When nitratine (sodium nitrate) is calculated with G0W0@r2SCAN, the smallest vertical quasi-particle gap at the G₀W₀ level with an r²SCAN reference is 8.03 eV and the G₀W₀/r²SCAN gap difference E_g(direct) − E_g(fundamental) is 0.31 eV.